Computed values

## Rb2Cd2W3O12 [No. 146]
DFT (r2SCAN) results
formation energy: -2.10 eV atom⁻¹

## PdBr2F [No. 71]
r2SCAN+rVV10 results
formation energy: -0.73 eV atom⁻¹

## LaRh3Be2 [No. 191]
DFT (r2SCAN) results
formation energy: -0.69 eV atom⁻¹

## Rh3PtGaSi3 [No. 146]
DFT (PBE) results
formation energy: -0.71 eV atom⁻¹

## LaOS [No. 12]
DFT (r2SCAN) results
formation energy: -2.84 eV atom⁻¹

## Ca3Cu2O4Br2 [I4/mmm]
optB86b-vdW results
formation energy: -2.03 eV atom⁻¹

## TiVB2P [No. 156]
DFT (r2SCAN) results
formation energy: -0.99 eV atom⁻¹

## Li4ZnO3 [No. 119]
r2SCAN+D4 results
formation energy: -1.90 eV atom⁻¹